Computed values

Task: estimate the MACE-MPA-0 (machine-learned potential) result for Sc3InS6 (R3).
Answer: single-crystal elastic constant C44 32.36 GPa, Poisson's ratio νH in the Hill approximation 0.327, longitudinal wave speed cL in a polycrystal 5.844 km/s, polycrystalline transverse sound velocity 2.965 km/s and elastic Debye temperature θD 355.4 K

Q: What does PET-MAD-S 1.6 (machine-learned potential) give for KNa2Au3P2 (R-3m)?
A: The single-crystal elastic constant C44 is 15.84 GPa, the Poisson's ratio νH in the Hill approximation is 0.361, the longitudinal wave speed cL in a polycrystal is 2.649 km/s, the polycrystalline transverse sound velocity is 1.234 km/s and the elastic Debye temperature θD is 144.5 K.

Q: What does PET-OMAD-S (machine-learned potential) give for MgCd2O3 (P-3m1)?
A: The single-crystal elastic constant C44 is 54.45 GPa, the Poisson's ratio νH in the Hill approximation is 0.312, the longitudinal wave speed cL in a polycrystal is 5.657 km/s, the polycrystalline transverse sound velocity is 2.957 km/s and the elastic Debye temperature θD is 433.1 K.

Task: estimate the PET-OMat-S (machine-learned potential) result for Al6N5As (P31m).
Answer: single-crystal elastic constant C44 88.15 GPa, Poisson's ratio νH in the Hill approximation 0.253, longitudinal wave speed cL in a polycrystal 8.905 km/s, polycrystalline transverse sound velocity 5.118 km/s and elastic Debye temperature θD 735.5 K

Task: estimate the SevenNet-l3i5 (machine-learned potential) result for ScPd5Sb (P4/mmm).
Answer: single-crystal elastic constant C44 50.68 GPa, Poisson's ratio νH in the Hill approximation 0.364, longitudinal wave speed cL in a polycrystal 4.398 km/s, polycrystalline transverse sound velocity 2.034 km/s and elastic Debye temperature θD 262.1 K

Task: estimate the PET-OMAD-S (machine-learned potential) result for CsYSSe (R3m).
Answer: single-crystal elastic constant C44 23.99 GPa, Poisson's ratio νH in the Hill approximation 0.244, longitudinal wave speed cL in a polycrystal 3.991 km/s, polycrystalline transverse sound velocity 2.324 km/s and elastic Debye temperature θD 248.4 K

Task: estimate the MACE-MPA-0 (machine-learned potential) result for NaCdPS4 (I-4).
Answer: single-crystal elastic constant C44 6.39 GPa, Poisson's ratio νH in the Hill approximation 0.393, longitudinal wave speed cL in a polycrystal 3.472 km/s, polycrystalline transverse sound velocity 1.458 km/s and elastic Debye temperature θD 163.8 K

Task: estimate the EAM (force field) result for Co4Pd5 (I4/mmm).
Answer: single-crystal elastic constant C44 93.29 GPa, Poisson's ratio νH in the Hill approximation 0.358, longitudinal wave speed cL in a polycrystal 5.124 km/s, polycrystalline transverse sound velocity 2.407 km/s and elastic Debye temperature θD 340.0 K

Task: estimate the PET-OMAD-S (machine-learned potential) result for MoRh2Al (P4/mmm).
Answer: single-crystal elastic constant C44 158.7 GPa, Poisson's ratio νH in the Hill approximation 0.268, longitudinal wave speed cL in a polycrystal 6.341 km/s, polycrystalline transverse sound velocity 3.570 km/s and elastic Debye temperature θD 494.3 K

Task: estimate the MACE-MPA-0 (machine-learned potential) result for RuRh2Pd (P4/mmm).
Answer: single-crystal elastic constant C44 154.5 GPa, Poisson's ratio νH in the Hill approximation 0.279, longitudinal wave speed cL in a polycrystal 5.921 km/s, polycrystalline transverse sound velocity 3.281 km/s and elastic Debye temperature θD 447.7 K

Q: What does PBEsol give for Cd2HgS2Te (I-4m2)?
A: The single-crystal elastic constant C44 is 21.17 GPa, the Poisson's ratio νH in the Hill approximation is 0.369, the longitudinal wave speed cL in a polycrystal is 3.460 km/s, the polycrystalline transverse sound velocity is 1.576 km/s and the elastic Debye temperature θD is 174.3 K.

Q: What does MACE-MPA-0 (machine-learned potential) give for CGe4Si (P3m1)?
A: The single-crystal elastic constant C44 is 30.54 GPa, the Poisson's ratio νH in the Hill approximation is 0.336 and the empirically predicted hardness HV is 4.505 GPa.

Q: What does SevenNet-0 (machine-learned potential) give for Ta3NbCr2 (P4/mmm)?
A: The single-crystal elastic constant C44 is 11.20 GPa, the Poisson's ratio νH in the Hill approximation is 0.457, the longitudinal wave speed cL in a polycrystal is 4.298 km/s, the polycrystalline transverse sound velocity is 1.214 km/s and the elastic Debye temperature θD is 163.0 K.

Q: What does PET-OMat-S (machine-learned potential) give for Ba3BSbO3 (P6_3/mmc)?
A: The single-crystal elastic constant C44 is 21.01 GPa, the Poisson's ratio νH in the Hill approximation is 0.250, the longitudinal wave speed cL in a polycrystal is 3.820 km/s, the polycrystalline transverse sound velocity is 2.205 km/s and the elastic Debye temperature θD is 247.4 K.

Task: estimate the PBEsol result for Ga7AlAs7Sb (R3m).
Answer: single-crystal elastic constant C44 35.50 GPa, Poisson's ratio νH in the Hill approximation 0.253, empirically predicted hardness HV 5.930 GPa, longitudinal wave speed cL in a polycrystal 4.799 km/s, polycrystalline transverse sound velocity 2.761 km/s and elastic Debye temperature θD 319.2 K

Q: What does PBEsol give for Ca2ZrTiN4 (P4mm)?
A: The single-crystal elastic constant C44 is 52.91 GPa.

Task: estimate the r²SCAN result for Mn5Si (R32) (remark: doubtful).
Answer: single-crystal elastic constant C44 81.97 GPa and Poisson's ratio νH in the Hill approximation 0.244

Task: estimate the PET-MAD-S 1.6+D3(BJ) (machine-learned potential) result for CsK2I3 (P-3m1).
Answer: single-crystal elastic constant C44 11.36 GPa, Poisson's ratio νH in the Hill approximation 0.275, longitudinal wave speed cL in a polycrystal 2.425 km/s, polycrystalline transverse sound velocity 1.351 km/s and elastic Debye temperature θD 124.2 K

Task: estimate the PET-MAD-S 1.6 (machine-learned potential) result for Rb2NbSeBrCl4 (I4mm).
Answer: single-crystal elastic constant C44 8.67 GPa, highest zone-center phonon frequency of the computed cell 346.4 cm-1, excess enthalpy over a mechanical mixture of I4mm Rb2NbSeCl5 and I4mm Rb2NbSeBr5 -5.700 meV per atom, Poisson's ratio νH in the Hill approximation 0.297, longitudinal wave speed cL in a polycrystal 2.619 km/s and polycrystalline transverse sound velocity 1.407 km/s

Task: estimate the PET-MAD-S 1.6+D3(BJ) (machine-learned potential) result for Sr3Al2O6 (tristrontium aluminate) (I4/mmm).
Answer: single-crystal elastic constant C44 76.88 GPa, Poisson's ratio νH in the Hill approximation 0.251, longitudinal wave speed cL in a polycrystal 6.927 km/s, polycrystalline transverse sound velocity 3.994 km/s and elastic Debye temperature θD 565.2 K

Task: estimate the SevenNet-0 (machine-learned potential) result for LaPtP (P63/mmc).
Answer: single-crystal elastic constant C44 24.27 GPa, Poisson's ratio νH in the Hill approximation 0.395, longitudinal wave speed cL in a polycrystal 3.958 km/s, polycrystalline transverse sound velocity 1.646 km/s and elastic Debye temperature θD 199.8 K

Q: What does MACE-MPA-0 (machine-learned potential) give for MgCu4Zn2Ga (P4/mmm)?
A: The single-crystal elastic constant C44 is 68.46 GPa, the Poisson's ratio νH in the Hill approximation is 0.375, the longitudinal wave speed cL in a polycrystal is 4.216 km/s, the polycrystalline transverse sound velocity is 1.887 km/s and the elastic Debye temperature θD is 265.2 K.

Task: estimate the PET-MAD-S 1.6 (machine-learned potential) result for SrZnOS (strontium zinc oxysulfide) (P6_3mc).
Answer: single-crystal elastic constant C44 36.15 GPa, Poisson's ratio νH in the Hill approximation 0.293, longitudinal wave speed cL in a polycrystal 5.075 km/s, polycrystalline transverse sound velocity 2.746 km/s and elastic Debye temperature θD 341.1 K

Q: What does PBEsol give for CaMg5Bi4 (P-3m1)?
A: The single-crystal elastic constant C44 is 17.20 GPa, the Poisson's ratio νH in the Hill approximation is 0.299, the longitudinal wave speed cL in a polycrystal is 3.303 km/s, the polycrystalline transverse sound velocity is 1.770 km/s and the elastic Debye temperature θD is 192.7 K.